{"formula": "Sc2Au2C", "sg": "R-3m", "xc": "PBEsol", "frequency of the lowest Γ-point optical mode (negative values denote imaginary frequencies) [cm⁻¹]": 58.94}
{"formula": "Bi₂EuK₃S₆", "sg": "C2/m", "xc": "PBEsol", "computed band gap [eV]": 0.00}
{"formula": "BiSc₂AgSe₂", "sg": "I4̄m2", "xc": "PBEsol", "Γ-point frequency of the computational cell's topmost phonon branch [cm⁻¹]": 273.3}
{"formula": "PdKRbC₂", "sg": "P3m1", "xc": "PBEsol", "volume [Å^3/atom]": 24.6}
{"formula": "Al₆Ga₂Ru", "sg": "P6̄2m", "xc": "optB86b-vdW", "E_form [eV atom⁻¹]": -0.21}
{"formula": "NiZrHfS₄", "sg": "Cm", "xc": "r2SCAN", "distance from hafnium to the closest atom in its first coordination shell [Å]": 2.502, "maximum first-shell Hf–neighbour separation r_max [Å]": 2.906}
{"formula": "ordered Mg₀.₇₅Zn₀.₂₅O", "sg": "R3̄m", "case": "uniaxial [0001] strain of -1.5%, laterally clamped", "xc": "HSE06", "computed lowest direct band-gap energy E_dir [eV]": 5.387}
{"formula": "SnPtO4", "sg": "P2/m", "xc": "HSE06", "remark": "doubtful: it includes the strain energy of another functional's geometry", "E_form [eV atom⁻¹]": -1.11}